Computed values

Calculations on Cs4Ag3AuO4 in Fmm2 with PBE+D3(BJ) yield a formation energy referenced to the I4/mmm phases of CsAuO and CsAgO of -4.144 meV per atom.